First-principles data

With N12, we obtain for CaY2Pt3 [P4/mmm, no. 123] a formation energy of -1.0 eV/atom.

Calculations on Nb3PdO8 [Cm] with HSE (remark: doubtful: it includes the strain energy of another functional's geometry) yield a formation energy of -2.3 eV/atom.

With r²SCAN, we obtain for Cu3W13 [Amm2, no. 38] a formation energy of 0.3 eV/atom.

With N12, we obtain for Ca2Al3GaSe8 [Pm, no. 6] a formation energy of -1.0 eV/atom.

With PET-OMAD-S (machine-learned potential), we obtain for ZnGeN2 [R-3m, no. 166] a formation energy of 0.6 eV/atom.

With PET-MAD-S 1.6 (machine-learned potential), we obtain for InYZn [P-62m, no. 189] a formation energy of -0.6 eV/atom.

With PET-OMat-S (machine-learned potential), we obtain for AgInGa5 [P4/mmm, no. 123] (remark: doubtful: it relaxed to a cell whose proportions differ from the given one's by over 8%) a formation energy of 0.1 eV/atom.

With PET-MAD-S 1.6 (machine-learned potential), we obtain for Sn6Ge5Pb [P3m1] a formation energy of 0.1 eV/atom.